DFT (LDA) gives Ga2B3N2P3 in Cm, #8 a mean distance from Ga to its 3 nearest neighbours of 2.163 Å.